Calculated properties

C12H10CuN12 (P-1, triclinic), -1.5% biaxial strain in the (001) plane
functional: PBEsol+DMFT
theoretical electronic band gap: 2.17 eV